compound  system  theory  remark  result
(2×1)-reconstructed Si(100) carrying one Cl on every dimer atom  etch step (*Si)2SiCl2 → the surface without it + SiCl2(g) (SiCl2 leaving; once the site has reacted with 1 Cl2), 1.18 nm² surface cell  transition-state theory on rev-vdW-DF2//r2SCAN+rVV10  r2SCAN+rVV10 missed its lab check on barriers; includes the strain of a crowded layer; the products lie above the transition state  log10 of the rate constant of crossing the barrier in s⁻¹ (25 °C) -3.9; log10 of the rate constant of crossing the barrier in s⁻¹ (250 °C) 3.9; log10 of the rate constant of crossing the barrier in s⁻¹ (600 °C) 8.1
α-cristobalite SiO2(101) with 4.9 single silanols per nm²  reaction O-Ta(NMe2)4* + H2O → O-Ta(NMe2)3(OH)* + HNMe2 (co-reactant's ligand exchange; following O-H* + Ta(NMe2)5 → O-Ta(NMe2)4* + HNMe2; the grafted Ta is bonded to one O of the surface), 1.63 nm² cell  transition-state theory on HSE06-D3(BJ)//r2SCAN+rVV10  r2SCAN+rVV10 missed its lab check on barriers  log10 of the rate constant of crossing the barrier in s⁻¹ (from the adsorbed state, 300 °C) 9.2; log10 of the rate constant of crossing the barrier in s⁻¹ (from the adsorbed state, 400 °C) 9.7
clean Si(001)-2×1 terminated by a monolayer of Ge  reaction SiH3CH3(g) → SiH2CH3* + H* (dissociative adsorption) at the two atoms of one dimer (bare Ge and bare Ge), 2.36 nm² surface cell  transition-state theory on r2SCAN+rVV10  this method missed its lab check on barriers  log10 of the rate constant of crossing the barrier in s⁻¹ (from the adsorbed state, 800 °C) 9.6; log10 of the rate constant of crossing the barrier in s⁻¹ (from the adsorbed state, 1000 °C) 10.0